Y2CaTe3 in P-3m1; r²SCAN+rVV10; magnetic moment per atom 0.00 μ_B/atom
Bi2Sr2O2S3 in C2/m; HSE06; magnetic moment per atom 0.00 μ_B/atom
NbTi4N4 in I4/m; PBEsol; magnetic moment per atom 0.00 μ_B/atom
CFC-12 in Fdd2; rev-vdW-DF2; magnetic moment per atom 0.00 μ_B/atom
SnP2Se6 in R3; optB86b-vdW; magnetic moment per atom 0.00 μ_B/atom
olivine-type Cd2GeO4 in Pnma; r²SCAN; magnetic moment per atom 0.00 μ_B/atom
NbCuN2 in R-3m; r²SCANh; magnetic moment per atom 0.00 μ_B/atom
Cd3Sr4Si5 in P-6m2; r²SCAN; magnetic moment per atom 0.00 μ_B/atom
Mg2BN2Br in C2/c; HSE06; magnetic moment per atom 0.00 μ_B/atom
AlInCu2Se4 in I-4; HSE06; magnetic moment per atom 0.00 μ_B/atom
Ti2ScO5 in C2/c; PBEsol; magnetic moment per atom 0.00 μ_B/atom
Co12Mn5Y2 in R-3m; r²SCAN; magnetic moment per atom 1.90 μ_B/atom
IrLa3Si2 in Pnma; r²SCAN; magnetic moment per atom 0.00 μ_B/atom
Zn2CdTe3 in Cc; HSEsol; magnetic moment per atom 0.00 μ_B/atom
ZnHgS2 in R3m; r²SCAN; magnetic moment per atom 0.00 μ_B/atom
Zr2Ge in P-62m; r²SCAN; magnetic moment per atom 0.00 μ_B/atom